First-principles data

near-surface diffusion of P away from the bulk in Ni/Si-terminated NiSi(111) (axis convention b < a < c, θ(P) = 1.3 nm⁻², hop from the preferred site 0–2.15 Å deep to the preferred adsorption site) was studied in rev-vdW-DF2 (remark: not checked against measurements; metastable, as a structure with a displaced host atom lies over 1 eV lower; the saddle leads to a state with a displaced host atom; not the effective barrier, as the route passes a lower minimum that would trap the atom), where its energy of the saddle point relative to the starting site (without zero-point energy) equals 0.03 eV. Within r2SCAN, a suspended 0.78 nm diameter [100]-oriented nanowire of cubic Mo3Si in Pm-3n (16-atom Mo12Si4 repeat unit) (remark: not checked against measurements; magnetic here, unlike the bulk, perhaps spuriously) is found to have an excess energy over the bulk crystal (0 K) of 1.459 eV/atom and an excess energy per nominal surface area (0 K) of 3.12 J/m². An O atom (bonded to 1 In, 1 Ga and 2 Zn at 1.92 to 2.25 Å) in amorphous In-Ga-Zn oxide (In:Ga:Zn = 1:3:6) (defect-free, quenched sample 6) was studied in LAK on r2SCAN geometries (remark: such values missed their lab check; a learned potential made the glass; the sign means little, as η is near 1), where its quadrupole coupling C_Q of ¹⁷O equals 2.30 MHz. Within HSE06, near-interface H interstitial in Si3N4/Si(111) (site in a-Si3N4 at 0.1 Å from interface no. 2, bound to 1 N in the +1 state and to 1 Si in the -1 state) (remark: one site in one model; this method missed its lab check; includes rebonding) is found to have a vertical level above valence band of Si (charge 0 to +1) of 0.07 eV, a relaxation energy after the vertical transition (charge 0 to +1) of 0.55 eV and a mass-weighted displacement ΔQ between the charge states (+1/0) of 6.7 amu^½ Å. CH3CCH3 on the (101) face of Al/Cu-terminated θ-CuAl2 was studied in rev-vdW-DF2 (remark: this method missed its lab check), where its formation energy (against CH4(g) and H2(g)) equals 2.40 eV. Within r2SCAN, cadmium diffusion via vacancies in hexagonal Zr in P63/mmc (substituting for Zr, as a complex with a vacant Zr site) (remark: not checked against measurements) is found to have a migration barrier (within the (001) plane) of 0.83 eV, a upper bound on the migration barrier (in all three dimensions) of 0.96 eV, a top of the highest hop in which the guest moves (above the lowest guest-vacancy pair) of 0.83 eV and a solute-vacancy binding energy (positive if they attract) of 0.08 eV. Within ωB97M-V/SMD//B3LYP-D4, the third transition state in the aqueous cleavage of the Mo-O bond of MoO2(OH)-OMoO2OH (a cluster model of MoO3) by H3PO4 (4 further explicit waters, etchant at 1 mol/L, a path on which the metal first binds the new group; at this point: Mo-O breaks) is found to have a Mo-O Wiberg bond order (bond to the leaving group) of 0.04, an intrinsic atomic orbital charge on the central Mo of 1.92 e and an intrinsic atomic orbital charge on the leaving O of -0.79 e. Within HSE06, a molybdenum dopant on a zirconium site in monoclinic ZrO2 (charge -1, spin 3/2, about C1 symmetry, nucleus: Mo with 6 O at 2.03 to 2.25 Å, part of the defect and with the most spin) (remark: not checked against measurements) is found to have a quadrupole coupling eQVzz/h of ⁹⁵Mo of -1.16 MHz and a field-gradient asymmetry η of 0.58. Within ωB97X-D3(BJ), the reactant complex (RC) of the protolysis Ti(CH3)Cl3(g) + N2H4(g) → Ti(NH2NH)(CH3)Cl2(g) + HCl(g) (singlet state) is found to have an entropy at 298 K and 1 bar relative to the separated reactants of -159.5 J/(mol K) and a total Hirshfeld charge on the first reactant's atoms of -0.23 e. Within transition-state theory on r2SCAN+rVV10, a single W adatom at an A step (with a square microfacet) of Re(0001) (remark: this method missed its lab check on barriers) is found to have a rate per path of hopping on the terrace (25 °C) of 8700 s⁻¹, a rate per path of hopping on the terrace (100 °C) of 440000 s⁻¹, a rate per path of hopping on the terrace (250 °C) of 3.8e+07 s⁻¹ and a rate per path of hopping on the terrace (400 °C) of 4.5e+08 s⁻¹. An O atom (neighbours Ga at 1.90 Å (which has 4 O), Ga at 2.02 Å (5 O), Zn at 2.06 Å (4 O), Zn at 2.12 Å (4 O); 3.36 Å from the defect) at an O vacancy (charge +2; the missing O was bonded to 1 Ga and 2 Zn; nearest metals Zn at 1.8 Å, Zn at 1.8 Å, Ga at 2.9 Å, Zn at 3.1 Å and Zn at 3.5 Å) in amorphous gallium zinc oxide with an atomic Ga:Zn ratio of 1:5 was studied in r2SCAN with a full core hole (remark: such values missed their lab check; a learned potential made the glass), where its shift of the onset of the O K-edge absorption (relative to the same atom without the defect) equals -0.03 eV and its shift of the centroid of the O K-edge absorption (relative to the same atom without the defect) equals -0.16 eV. Within r2SCAN, hydrogen at an interstitial site next to a sodium dopant on a copper site in cubic Cu2O in Pn-3m (charge-state-specific ground-state geometry) (remark: the supercell may bias an open shell's anisotropy; not checked against measurements) is found to have a lowest principal value of the elastic dipole (positive if it expands the crystal) (charge 0) of 5.7 eV, a middle principal value of the elastic dipole (positive if it expands the crystal) (charge 0) of 7.1 eV and a highest principal value of the elastic dipole (positive if it expands the crystal) (charge 0) of 8.5 eV. Within LAK on r2SCAN geometries, an O atom (bonded to 2 In and 2 Zn; 3.42 Å from the defect) at an O vacancy holding one H (charge -1; as H on metal; the missing O was bonded to 2 In and 2 Zn; nearest metals Zn at 1.9 Å, In at 2.1 Å, In at 2.3 Å, Zn at 2.7 Å and Zn at 3.2 Å) in amorphous indium zinc oxide with an atomic In:Zn ratio of 1:2 (remark: such values missed their lab check; a learned potential made the glass; it may ionize in a larger cell; metals trap two of the electrons, and in HSE06 such forms are almost never as stable as charge +1) is found to have a quadrupole coupling C_Q of ¹⁷O of 2.38 MHz. Si (Fd-3m) with Mg on 3.12% of the Si sites (1.5×10²¹ cm⁻³) (periodic array of neutral dopants, at the undoped r2SCAN lattice, no spin-orbit coupling) was studied in LAK on r2SCAN geometries (remark: not checked against measurements; its carriers are neither clearly free nor bound), where its magnetic moment per dopant equals 0.34 μB, its magnetic moment on Mg equals 0.01 μB and its magnetic moment on Mg's neighbors equals 0.08 μB. Within r2SCAN+rVV10, O-precovered W(110) (θ_O = 0.5 ML, 2×1, threefold hollows) after F adsorption to a coverage of 3.5 nm⁻² (lateral cell area of 1.13 nm²) (remark: from a provisional projection) is found to have a mean F-W ICOHP (added F bonded to 3 W) of -1.93 eV and a mean F-W bond order ICOBI (added F bonded to 3 W) of 0.20. Within PBE0-D3(BJ)//ωB97X-D3(BJ), the gas-phase ion-pair formation e⁻ + HfH(NMe2) → HfH⁻ + NMe2⁺ (rearranged) + e⁻ (remark: not checked against measurements; the spin-orbit correction may lower a closed shell slightly too much) is found to have a thermochemical threshold energy at 0 K of 9.51 eV.